First-principles data

We ran r2SCAN+rVV10 on the reaction O-H* + MoF6 → O-MoF5* + HF (with that O pulled off the surface) on amorphous HfO₂ surface with an OH density of 6.7 nm⁻² (A = 1.19 nm² per cell) (remark: one patch of a glass that a learned potential made; other bonds change too) and found that its H–F separation at the saddle point for the bond that forms is 1.02 Å, its Mo–O separation at the saddle point for the bond that forms is 1.71 Å, its O–H separation at the saddle point for the bond that breaks is 1.39 Å and its lower bound on the imaginary frequency of the transition state is 86 cm-1.